Simulation summary

Task: estimate the LDA result for the (30-31) surface of ZrTi2 (No. 191).
Answer: surface energy σ 2.19 J m-2

Task: estimate the r2SCAN result for the (010) surface of Sr8Ga8O19 (No. 8) (remark: perhaps lowered by a distortion).
Answer: surface energy σ 1.28 J m-2

Task: estimate the r2SCAN result for the (0001) surface of Hf2In2AlC4 (No. 194).
Answer: surface energy σ 0.20 J m-2

Task: estimate the r2SCAN result for the (21-30) surface of InB3O6 (No. 186).
Answer: surface energy σ 0.51 J m-2

Task: estimate the r2SCAN result for the (101) surface of V4Ga2N (No. 141).
Answer: surface energy σ 1.89 J m-2

Q: What does r2SCAN give for the (201) surface of FePdSb6 (No. 201) (non-spin-polarized)?
A: The surface energy σ is 0.94 J m-2.

Q: What does r2SCAN give for the (310) surface of PbTi2O6 (No. 60)?
A: The surface energy σ is 1.06 J m-2.

Q: What does r2SCAN+D4 give for the (0001) surface of Pr3P2 (R-3m)?
A: The surface energy σ is 0.63 J m-2.

Q: What does r2SCAN give for the (101) surface of LiAgMgI4 (No. 82)?
A: The surface energy σ is 0.20 J m-2.

Task: estimate the r2SCAN+U+rVV10 result for the (001) surface of CaIrO3-type iron(III) oxide.
Answer: surface energy σ 1.32 J m-2
Experiment gives Fe2O3 (haematite, R-3c) a mean surface energy of 1.357 J/m² (surface free energy in vacuo).

Q: What does r2SCAN give for the (112) surface of Rh3Pt (No. 139)?
A: The surface energy σ is 2.12 J m-2.

Task: estimate the r2SCAN+rVV10 result for the (010) surface of Zr3Fe4Si4 (No. 71).
Answer: surface energy σ 2.51 J m-2

Q: What does r2SCAN give for the (114) surface of TiNb7 (No. 139)?
A: The surface energy σ is 2.16 J m-2.

Q: What does r2SCAN give for the (101) surface of Ag3SiTe4 (No. 121)?
A: The surface energy σ is 0.27 J m-2.

Q: What does r2SCAN give for the (211) surface of ordered Sn0.9375Ge0.0625O2 (No. 69)?
A: The surface energy σ is 1.71 J m-2.

Q: What does r2SCAN give for the (013) surface of ZrFeIr (Imma)?
A: The surface energy σ is 2.38 J m-2.

Q: What does r2SCAN give for the (10-12) surface of GeSiTe3 (P-31m)?
A: The surface energy σ is 0.13 J m-2.

Task: estimate the r2SCAN result for the (001) surface of Mg5Au4Ge (No. 123).
Answer: surface energy σ 0.81 J m-2

Task: estimate the r2SCAN result for the (411) surface of TaMo4Si3 (I4/mcm).
Answer: surface energy σ 2.49 J m-2

Task: estimate the r2SCAN result for the (100) surface of K2MoO4 (C2/m).
Answer: surface energy σ 0.27 J m-2

Q: What does r2SCAN give for the (110) surface of Ru2Be2Ga (No. 127)?
A: The surface energy σ is 2.30 J m-2.

Q: What does r2SCAN+rVV10 give for the (103) surface of La4Pb2Bi (I-42d)?
A: The surface energy σ is 0.98 J m-2.

Task: estimate the r2SCAN result for the (201) surface of CuMgInTe3 (No. 8) (remark: may be polar).
Answer: surface energy σ 0.40 J m-2

Q: What does r2SCAN give for the (111) surface of Zr2TaGe2 (No. 127)?
A: The surface energy σ is 2.08 J m-2.

Q: What does r2SCAN+rVV10 give for the (111) surface of HfRh3B (No. 221)?
A: The surface energy σ is 2.57 J m-2.

Q: What does r2SCAN give for the (10-12) surface of Ta4GaC3 (No. 194)?
A: The surface energy σ is 2.39 J m-2.

Q: What does r2SCAN give for the (010) surface of SrPt4As6 (No. 15)?
A: The surface energy σ is 1.22 J m-2.

Task: estimate the r2SCAN result for the (102) surface of Nb4CuSi (No. 124).
Answer: surface energy σ 2.55 J m-2

Task: estimate the r2SCAN+U result for the (11-2) surface of Ca2FeSbO6 (P21/c).
Answer: surface energy σ 1.44 J m-2

Task: estimate the r2SCAN result for the (010) surface of Ba4In6O13 (No. 45).
Answer: surface energy σ 1.09 J m-2

Task: estimate the r2SCAN result for the (10-11) surface of CaCu5-type YFe5.
Answer: surface energy σ 2.04 J m-2

Q: What does r2SCAN give for the (320) surface of ZnTiN2 (zinc titanium nitride) (No. 33) (remark: may be polar)?
A: The surface energy σ is 1.87 J m-2.